Calculated properties

Task: estimate the optPBE-vdW result for the Ga<sub>Ge</sub> defect in BaRh<sub>3</sub>Ge<sub>2</sub> (barium rhodium germanide) (#74) (1/12 substitution).
Answer: average DOS within approximately ±0.4 eV of the Fermi level 0.426 states/eV per atom

Task: estimate the r2SCAN+D3(BJ)+SOC result for the (110) facet of Sc<sub>3</sub>Ir<sub>2</sub>Cu intermetallic (#123) (slab thickness = 8.9 Å) (remark: doubtful: it includes the strain energy of another functional's geometry).
Answer: E<sub>surf</sub> 2.1 J m-2

Task: estimate the DFT-HSE06 result for a (100) surface slab of Ti<sub>2</sub>RuSi<sub>2</sub> (titanium ruthenium silicide) (≈9-Å-thick layer with the outermost Ti substituted by V, indices in the ordered crystal's lattice basis).
Answer: calculated band-gap energy 0.0 eV

Task: estimate the MS0 result for Au substituting for Co (next to 6 Al and 6 Co) in TiCo2Al2 (R3m) (1 in 14) (remark: doubtful: it includes the strain energy of another functional's geometry).
Answer: energy of substitution -0.6 eV

Task: estimate the optB88-vdW result for the V<sub>Mo</sub><sup>×</sup> defect (next to 1 Mo, 4 Ta and 3 W) in Ta<sub>3</sub>W<sub>2</sub>Mo<sub>4</sub> intermetallic (#164) (36-atom simulation cell, with respect to the elemental phases) (remark: doubtful: it includes the strain energy of another functional's geometry).
Answer: formation energy E<sub>f</sub> 3.8 eV

Task: estimate the DFT-PBEsol result for Pd<sub>7</sub>AlGe<sub>2</sub> (palladium aluminum germanide) (#139).
Answer: mean atomic volume 15 Å3/atom

Task: estimate the DFT-PBEsol result for the Pb<sub>In</sub> defect in AuIn intermetallic (#194) (1/16 substitution) (remark: doubtful).
Answer: energy of substitution 0.4 eV

Q: What does DFT-PBEsol give for the C<sub>i</sub><sup>×</sup> defect in Zr<sub>8</sub>CO<sub>3</sub> (#12) (36-atom supercell)?
A: The average DOS within approximately ±0.4 eV of the Fermi level is 0.568 states/eV per atom.